Calculated properties

When Ga4SbAs3 (space group Cm) is calculated with r2SCAN meta-GGA, the theoretical minimum direct energy gap is 0.184 eV. As measured, GaAs0.75Sb0.25 (alloy, F-43m) has a band gap of 1.08 eV (film, 300 K, photoemission). When C10H8Br2Fe (space group P2_1) (at 4 GPa) is calculated with r²SCAN+rVV10, the theoretical minimum direct energy gap is 3.180 eV. When ordered Ba0.5Sr0.5O2 (space group C2/m) (at 16 GPa) is calculated with HSE06 hybrid DFT, the theoretical minimum direct energy gap is 4.115 eV and the median energy of optical excitations is 12.21 eV. When NS2 (space group Im-3) is calculated with HSE06+D3(BJ), the theoretical minimum direct energy gap is 1.006 eV. When NiPt2Zr3Ge3 (space group P3m1) is calculated with r²SCAN-L, the theoretical minimum direct energy gap is 1.400 eV. When ordered SnS1.5Se0.5 (space group P-1) (-1.2% biaxial strain in the (001) plane) is calculated with HSE06+D3(BJ), the theoretical minimum direct energy gap is 1.598 eV. We ran HSE06+D3 on C6H5NO3 (space group P2_1/m) (at 1 GPa) and found that its theoretical minimum direct energy gap is 3.975 eV and its reciprocal of the direction-averaged inverse hole effective mass is 2.036 m_e. When C6H8N8O8 (space group C2/m) (at 1.5 GPa) is calculated with GLLB-SC, the theoretical minimum direct energy gap is 1.853 eV. When Rb2Ag2ZrSe4 (space group C222) is calculated with DFT (PBEsol), the theoretical minimum direct energy gap is 1.915 eV. We ran DFT-LDA on Na2SiN2 (space group C2/m) (remark: doubtful: the gap is so narrow that the bands may be crossed or inverted) and found that its theoretical minimum direct energy gap is 0.254 eV. We ran HSE06+D3 on Bi2Sr3Te6 (space group R-3m) and found that its theoretical minimum direct energy gap is 1.053 eV. When ZnMg2As2 (space group Ibam) is calculated with revPBE0 (remark: doubtful), the theoretical minimum direct energy gap is 0.994 eV. When Zn3Ga2Se6 (space group R3) (+1% biaxial strain in the (10-10) plane) is calculated with r2SCAN meta-GGA, the theoretical minimum direct energy gap is 1.679 eV. We ran DD-RSH-CAM on SrAsP (space group Pna2_1) and found that its theoretical minimum direct energy gap is 1.955 eV. When C7H6N4S (space group P-1) (at 1.5 GPa) is calculated with DD-RSH-CAM, the theoretical minimum direct energy gap is 4.077 eV. We ran CAM-B3LYP on Zn2HgBeS4 (space group R3m) and found that its theoretical minimum direct energy gap is 5.279 eV. We ran HSE06 hybrid DFT on LiNbO3-type ZnSnO3 (space group R3c) (-0.75% biaxial strain in the (11-20) plane) and found that its theoretical minimum direct energy gap is 3.204 eV, its elastic strain energy is 1.407 meV/atom and its mean biaxial stress (tension positive) is -2.430 GPa. When unstrained ZnSnO3 (R3c) is measured, the band gap is 3.4 eV. When ZrSrP2O8 (space group P-3m1) is calculated with DD-RSH-CAM, the theoretical minimum direct energy gap is 7.821 eV. When BaCu2S2 (space group I4/mmm) (-0.75% uniaxial strain along [110]) is calculated with PBE0, the theoretical minimum direct energy gap is 1.608 eV. In experiments on unstrained BaCu2S2 (α, Pnma), the band gap is 2.3 eV. When C10H10O4S2 (space group P-1) (at 2 GPa) is calculated with HSE06+D3, the theoretical minimum direct energy gap is 4.002 eV and the reciprocal of the direction-averaged inverse hole effective mass is 1.342 m_e. When Ga2S3 (space group R-3m) (at 3 GPa) is calculated with MS-B86bl, the theoretical minimum direct energy gap is 0.772 eV. As measured, Ga2S3 (Cc) at ambient pressure has a band gap of 3.2 eV. We ran r²SCAN-L on ordered Mg0.4Zn0.6Se0.8Te0.2 (space group Imm2) and found that its theoretical minimum direct energy gap is 1.679 eV. When ordered Mg0.4Zn0.6S0.4Se0.6 (space group Imm2) (+2% biaxial strain in the (010) plane, other dimensions held) is calculated with HSE06 hybrid DFT, the theoretical minimum direct energy gap is 2.744 eV, the reciprocal of the direction-averaged inverse hole effective mass is 0.497 m_e, the elastic strain energy is 7.851 meV/atom and the mean biaxial stress (tension positive) is 2.624 GPa. When SrN6 (space group P2_1/m) is calculated with r2SCAN meta-GGA, the theoretical minimum direct energy gap is 4.302 eV.